DFT results

formula; symmetry; system; theory; result
CoFe2F8; I-42m; -; r2SCAN+U; "average net Bader charge per Co atom 1.61 e; average net Bader charge per Fe atom 2.16 e; average net Bader charge per F atom -0.74 e"
MgRh4Ir intermetallic; #12; 193Ir Mössbauer effect; r²SCAN; isomer shift at Ir nuclei with respect to a metallic Ir absorber 0.65 mm/s
rubidium silver neptunium chloride (RbAgNpCl6); #163; -; r2SCAN+U; net magnetization 0.33 μB/atom
Ta4Rh5Zn intermetallic; #123; -; r²SCAN; D(EF) 0.73 per eV per atom
ordered TlHg0.5Zn0.5Cl3; #12; -; HSE; "calculated smallest valence-to-conduction band separation at the same k-point 3.15 eV; bandgap calculated with spin–orbit coupling (SOC) 2.86 eV; calculated SOC-corrected minimum direct gap 3.14 eV"
silver indium titanium telluride (Ag3InTiTe4); #215; -; r2SCAN+rVV10 shifted to the HSE06 gap; "α_dir(589 nm) 9.1 per μm; ideal solar conversion efficiency of a 0.5 micron thick PV cell without phonon-assisted absorption 24.1 %"
Zr8C4ON3; R-3m; -; r²SCAN; "average net Bader charge per Zr atom 1.99 e; average net Bader charge per C atom -2.17 e; average net Bader charge per O atom -1.50 e; average net Bader charge per N atom -1.92 e"
Ca3Al3SbSi2O14; #150; -; r²SCAN; "ratio of bulk modulus to shear modulus 2.37; speed of longitudinal sound waves 7.10 km/s; sound velocity vT (shear mode) 3.69 km/s; average sound speed v_avg 4.13 km/s; Debye temperature (ΘD) 539 K; κL,min 1.5 W m⁻¹ K⁻¹"